First-principles data

According to r2SCAN meta-GGA, Ca2Pd2Cu (Immm, no. 71) has a width of the hyperbolic energy window of 0.00 eV, a chroma C* of 3, a CIELAB lightness of 74, an a* value of 3, a color coordinate b* of 1 and a minimum ħω_p over polarizations of 4.17 eV.

According to r2SCAN meta-GGA, La2Ni5C3 (P4/mbm) has a width of the hyperbolic energy window of 0.00 eV, a chroma C* of 3, a CIELAB lightness of 71.3, an a* value of 3, a color coordinate b* of 1 and a solar absorptance of a flat surface of 51 %.

According to r2SCAN meta-GGA, MnAl2 (I4/mmm, no. 139) has a width of the hyperbolic energy window of 0.25 eV, a chroma C* of 10, a CIELAB lightness of 73.9, an a* value of 4, a color coordinate b* of -9 and a minimum ħω_p over polarizations of 2.00 eV.

According to r²SCAN+rVV10, ordered Hg0.75Cd0.25Te (P-43m, no. 215) has a width of the hyperbolic energy window of 0.00 eV, a chroma C* of 9, a CIELAB lightness of 68, an a* value of 1, a color coordinate b* of 8.6 and a solar absorptance of a flat surface of 66 %.

According to r2SCAN meta-GGA, hafnium digermanide (HfGe2) (Cmcm, no. 63) has a width of the hyperbolic energy window of 0.00 eV, a chroma C* of 3, a CIELAB lightness of 80, an a* value of 1, a color coordinate b* of 3 and a minimum ħω_p over polarizations of 2.45 eV.

At the r²SCAN+rVV10 level, In5Sn2Bi5 (C2/m, no. 12) shows a width of the hyperbolic energy window of 0.00 eV, a chroma C* of 1, a CIELAB lightness of 91, an a* value of 1, a color coordinate b* of 1 and a minimum ħω_p over polarizations of 5.46 eV.

According to r2SCAN meta-GGA, Sc4InN3 (P63/mmc, no. 194) has a width of the hyperbolic energy window of 0.51 eV, a chroma C* of 12, a CIELAB lightness of 66, an a* value of 1, a color coordinate b* of 12 and a minimum ħω_p over polarizations of 0.92 eV.

At the r2SCAN meta-GGA level, Ca2Cu12Zn5 (R-3m, no. 166) shows a width of the hyperbolic energy window of 0.00 eV, a chroma C* of 8, a CIELAB lightness of 89, an a* value of 4, a color coordinate b* of 7 and a minimum ħω_p over polarizations of 5.36 eV.

At the r2SCAN meta-GGA level, MnP-type PtGe (Pnma) shows a width of the hyperbolic energy window of 0.00 eV, a chroma C* of 4, a CIELAB lightness of 76, an a* value of -1, a color coordinate b* of -4 and a minimum ħω_p over polarizations of 4.27 eV.

According to r2SCAN meta-GGA, Zr5MnSb2 (I4/mcm, no. 140) has a width of the hyperbolic energy window of 0.00 eV, a chroma C* of 6, a CIELAB lightness of 75, an a* value of 3, a color coordinate b* of 5 and a minimum ħω_p over polarizations of 1.74 eV.

According to r2SCAN meta-GGA, TbMgPd (P-62m) has a width of the hyperbolic energy window of 0.00 eV, a chroma C* of 13, a CIELAB lightness of 82, an a* value of -4, a color coordinate b* of 13 and a minimum ħω_p over polarizations of 2.92 eV.

At the r²SCAN+rVV10 level, Nb2CuAl3 (R-3m, no. 166) shows a width of the hyperbolic energy window of 0.00 eV, a chroma C* of 3, a CIELAB lightness of 77, an a* value of 2, a color coordinate b* of -2 and a minimum ħω_p over polarizations of 1.90 eV.